First-principles data

Within HSE06, carbon on the oxygen site in magnesium monoxide in Fm-3m, no. 225 (charge 0, spin 1, about D3d symmetry, nucleus: Mg with 5 O at 2.04 to 2.14 Å and 1 C at 2.18 Å, 2.18 Å from the atom with the most spin, mean of 6 alike) is found to have a magnesium-25 quadrupole coupling constant eQV_zz/h of -4.71 MHz, a η of 0.02, a Voronoi atomic spin population ρ of 0.044 electrons, a site-projected net spin of s character (PAW sphere) of 0.004 electrons, a p-orbital spin population in the atom's PAW sphere of 0.007 electrons and a d-orbital spin population in the atom's PAW sphere of 0.005 electrons.